PBEsol predicts that TaNbO₅ (Pm) has an average volume per atom of 13.8 Å³ per atom.
BEEF-vdW predicts that MoP2 (Cmc21) (at 6 GPa) has an average volume per atom of 14.3 Å³ per atom.
rSCAN predicts that ZnRhCo₂C (P4/mmm) (remark: doubtful) has an average volume per atom of 11.2 Å³ per atom.
PBEsol predicts that MnCu₄Al₅ (P4/mmm) has an average volume per atom of 12.7 Å³ per atom.